Simulation summary

r2SCAN predicts that Ca4Sc3N5 [R-3m, #166] has a shear modulus of 28 GPa and a Young's modulus of 74 GPa.
r2SCAN predicts that Sr5Nb4O15 [P321, #150] has a shear modulus of 62 GPa and a Young's modulus of 160 GPa.
r2SCAN predicts that VNiB [Pnma, #62] has a shear modulus of 179 GPa and a Young's modulus of 443 GPa.
r2SCAN predicts that Li2CuSi2 [I41/amd, #141] has a shear modulus of 29 GPa and a Young's modulus of 76 GPa.
r2SCAN gives Cs2Ga2O(AsO4)2 [P-1, #2] a shear modulus of 14 GPa and a Young's modulus of 37 GPa.
r2SCAN predicts that TlBaLaSc2Se2S4 [Cmmm, #65] has a shear modulus of 21 GPa and a Young's modulus of 55 GPa.
r2SCAN predicts that YAlB4 [Cmmm, #65] has a shear modulus of 159 GPa and a Young's modulus of 368 GPa.
r2SCAN predicts that SrRhSi3 [I4mm, #107] has a shear modulus of 50 GPa and a Young's modulus of 130 GPa.
r2SCAN gives ZnIn2SnP4 [P-42m, #111] a shear modulus of 38 GPa and a Young's modulus of 97 GPa.
r2SCAN+U gives copper(III) oxide [Fdd2, #43] a shear modulus of 55 GPa and a Young's modulus of 141 GPa.
PBEsol predicts that Mg5Si3 [I4/mcm] has a shear modulus of 22 GPa and a Young's modulus of 59 GPa.
r2SCAN gives magnesium silicon arsenide [C222, #21] a shear modulus of 32 GPa and a Young's modulus of 82 GPa.